Simulation summary

1. intermetallic MgZrRhIn (F-43m): N12-SX calculated electronic band gap 0.0 eV
2. Ge2Mg3PtSi3 (P-62m): HISS calculated electronic band gap 0.0 eV
3. aluminum tungsten oxide Al2WO6 (P-31m), at 2.5 GPa: B3PW91 calculated electronic band gap 4.1 eV
4. beta-titanium tribromide (P63/mcm), at 3 GPa: rVV10 calculated electronic band gap 0.0 eV